Computed values

non-crystalline Al$_{2}$O$_{3}$ confined between the (001) faces of two TiN electrodes, interstitial O (1.9 Å into the amorphous Al2O3 from the electrode's outer plane; nearest its centre are O at 0.0 Å, Al at 1.9 Å and Al at 1.9 Å) in a stack / PBEsol on r²SCAN geometries (remark: atoms' shifts narrowly missed their lab check; one small model of the interface; the stack has a lower, rebuilt form; includes a wider rearrangement of the stack) / defect-induced chemical shift of the aluminum 2p binding energy (initial state, one atom, lower-valued of 2 environments at 1.9 Å from the defect centre) -0.53 eV / defect-induced chemical shift of the aluminum 2p binding energy (initial state, one atom, higher-valued of 2 environments at 1.9 Å from the defect centre) -0.34 eV / defect-induced initial-state Ti 2p CLS of a single atom at 2.0 Å from the centre of the defect 0.25 eV / defect-induced initial-state O 1s CLS of a single atom at 2.5 Å from the centre of the defect -0.20 eV / defect-induced initial-state O 1s CLS of a single atom at 2.6 Å from the centre of the defect -0.19 eV / initial-state contribution to the defect-induced N 1s binding-energy shift ΔE$_{B}$, averaged over 2 atoms at a distance of 2.7 Å from the defect center -0.05 eV